DFT results

We ran r2SCAN+rVV10//rev-vdW-DF2 on the reaction Si2Cl6* → SiCl2SiCl3* + Cl* on Si-terminated NiSi2(111) precovered with 15.6 Si per nm² (1.15 nm² cell) (remark: the same calculation in rev-vdW-DF2 missed its lab check on clean surfaces' barriers; it binds differently on the clean surface) and found that its change in apparent activation energy relative to the clean surface, both measured from the gas phase is -0.11 eV. When the splitting of surface-bound SiHI2 into surface-bound SiHI and one iodine adatom on the silicon/titanium-terminated (131) face of C54 TiSi2 (a-axis shortest, c-axis longest) is calculated with optB88-vdW//rev-vdW-DF2 (remark: not checked against measurements), the ΔEr (each adsorbed species calculated separately) is -0.75 eV. We ran RPBE//r2SCAN+rVV10 on the reaction W(CO)5* → W(CO)4* + CO* (further dissociation; following W(CO)6 → W(CO)5* + CO*; the grafted W is bonded to four Pt of the surface) on clean Pt(111) (1.07 nm² cell) (remark: not checked against measurements; its electronic state is in doubt) and found that its reaction energy is -0.06 eV and its reaction energy to the product, at the best site found is -0.39 eV. When a defect pair of a vacancy on the O sublattice and a Hf atom occupying a Ge lattice site in α-quartz germanium oxide (P3121) (in its lowest form at each charge) is calculated with HSE06 (remark: the pair may not be bound; energies and stresses disagree on it; its two charges lie on unlike sites or axes; not checked against measurements), the pressure coefficient of the (+2/0) charge transition level with respect to the valence band edge is 20 meV/GPa and the pressure coefficient of EC − ε(+2/0) is 36 meV/GPa. When Pt diffusion along the (11-21)[1-100] symmetric tilt grain boundary in hcp Ru is calculated with r²SCAN (remark: this method missed its lab check), the segregation energy relative to the most stable site in bulk Ru (negative = favourable) is -0.15 eV. We ran HSE06 on La on Zr's site next to Y on Zr's site in monoclinic ZrO2 (P21/c) (charge -1, spin 1/2, about C1 symmetry, nucleus: Zr with 7 O at 2.02 to 2.37 Å, 2.08 Å from the atom with the most spin) (remark: this charge is never the stable one; the isotropic part is numerically unsure by about 3 MHz; the isotropic part lacks core polarization) and found that its ⁹¹Zr principal hyperfine coupling constant of smallest magnitude is 13.8 MHz, its intermediate-magnitude principal value of the ⁹¹Zr hyperfine tensor is 16.0 MHz and its zirconium-91 principal hyperfine coupling (largest in magnitude) is 17.7 MHz. We ran r²SCAN on a Ti atom occupying a Ga lattice site in CuAu-I ordered In0.5Ga0.5As (net spin 0 μB at charge +1 and 1 μB at charge 0) (remark: one charge would lose its carrier to a band; such energies were too low in their lab check) and found that its vertical photoionisation energy for electron release from charge state 0 is 0.11 eV and its vertical emission energy for recombination of a valence band hole with the defect in charge state 0 is 0.19 eV. When CC(O)CHC(C)O* → CCCHC(C)O* + O*, Al/Cu-terminated η2-CuAl(001), axes b < c < a is calculated with RPBE//rev-vdW-DF2 (remark: the surface itself rearranges), the Ea from the adsorbed reactant is 0.90 eV. We ran r²SCAN on the Mo-decorated Σ9 (114)[1-10] symmetric tilt grain boundary in bcc W (substituting for W, 2.35 solute atoms per nm²) and found that its minimum Mo-W internuclear distance is 2.65 Å, its Q_Bader of solute Mo is 0.42 e and its Δδn (normal expansion, relative to clean GB) is 0.00 Å. When an O atom (neighbours Ga at 1.87 Å (which has 5 O), Zn at 1.87 Å (3 O), Zn at 1.93 Å (4 O)) in amorphous Ga-Zn-O with Ga:Zn = 2:1 (defect-free, quenched sample 2, 1 eV broadening, energy scale calibrated to ZnO's measured peak) is calculated with LAK with a full core hole on r2SCAN geometries (remark: not checked against measurements; a learned potential made the glass), the O K-edge absorption cross section at the 1st of 3 peaks is 0.85 Mb, the O K-edge XANES peak height (absolute cross section, 2nd of 3 peaks) is 0.82 Mb and the O K-edge XAS peak height (absolute cross section, 3rd of 3 peaks) is 0.59 Mb. When a kink in a ledge lying along [011] on the (100) surface plane of Rh (metallic rhodium) (Fm-3m) (unreconstructed, from the vicinal (11 -2 1) surface with kinks 8.0 Å apart and terraces 9.8 Å wide) is calculated with LDA on rescaled PBEsol geometries (remark: the same calculation in r2SCAN+rVV10 missed its lab check; not converged with the slab's thickness or the k-mesh), the E_kink is 243 meV, the mean thermal kink spacing x0 (independent-kink estimate, 25 °C) is 1700 nm, the mean thermal kink spacing x0 (independent-kink estimate, 200 °C) is 52 nm and the mean thermal kink spacing x0 (independent-kink estimate, 400 °C) is 9.1 nm. When a surface Ga atom (bonded to 3 N, and to O of the adsorbate; level with the adsorbate-free surface's top heavy atom) beside intact adsorbed N2O on bare GaN (10-10) substrate (coverage 1.01 per nm²) is calculated with r2SCAN+rVV10, the shortest Ga–N bond is 1.92 Å, the maximum Ga–N bond length is 1.94 Å and the interatomic distance of the Ga-O bond (substrate to adsorbate) is 1.87 Å. When a shorted capacitor of polar (Pca21) Hf0.5Zr0.5O2 (001) between Mo(110) electrodes (8 cation planes thick, ordered alloy, bcc Mo strained to fit the film, abrupt single-domain model, polarization counted from cubic fluorite, with Hf in place of all the outermost cations at its top interface, polarized away from the top interface) is calculated with PBEsol on r2SCAN+rVV10 geometries (remark: the same calculation in HSE06 missed its lab check), the electron SBH at the interface on the tail side of the polarization vector is 1.31 eV, the Schottky barrier for electrons ΦBn (P toward the contact) is 1.39 eV, the EF − EV at the interface that the polarisation points away from is 2.73 eV and the hole Schottky barrier height with polarization pointing toward the interface is 2.65 eV. We ran transition-state theory on rev-vdW-DF2//r2SCAN+rVV10 on the reaction SiHCl3(g) → SiHCl2* + Cl* (dissociative adsorption; SiHCl2 goes to the Ge atom and Cl to the Ga atom) at the two atoms of one dimer (bare Ge and bare Ga) on otherwise H-passivated Ge(001)-2×1 surface (2.56 nm² cell) (remark: r2SCAN+rVV10 missed its lab check on barriers) and found that its log₁₀ of the rate of crossing the barrier from the gas, per free site, in s⁻¹, at p = 1 Torr and T = 300 °C is -0.7, its log₁₀ of the rate of crossing the barrier from the gas, per free site, in s⁻¹, at p = 1 Torr and T = 400 °C is -0.4, its log₁₀ of the rate of crossing the barrier from the gas, per free site, in s⁻¹, at p = 1 Torr and T = 500 °C is -0.2, its log10(k/s⁻¹) from the adsorbed state at 300 °C is 7.3, its log10(k/s⁻¹) from the adsorbed state at 400 °C is 8.0 and its log10(k/s⁻¹) from the adsorbed state at 500 °C is 8.5. When Y-doped wurtzite ZnO with Y on 12.5% of cation sites and charge-compensating vacancies on 6.25% of cation sites (stress-free, one quasi-random Zn39Y6O48 cell, single domain) is calculated with r²SCAN (remark: not checked against measurements), the e33 piezoelectric coefficient is 1.49 C/m2, the e31 piezoelectric coefficient is -0.31 C/m2, the e15 piezoelectric coefficient is -0.39 C/m2 and the e31,f is -1.00 C/m2. We ran PBEsol on r2SCAN geometries on an Ir atom occupying a Si lattice site in Mo3Si (trimolybdenum silicide) (Pm-3n) (rich limits set by the pure elements or spontaneous vacancies, ignoring other compounds) (remark: not checked against measurements) and found that its defect formation energy of dissolved Ir, Mo-rich chemical potentials, bulk Ir reference is -0.22 eV and its defect formation energy of dissolved Ir, Si-rich chemical potentials, bulk Ir reference is 1.26 eV.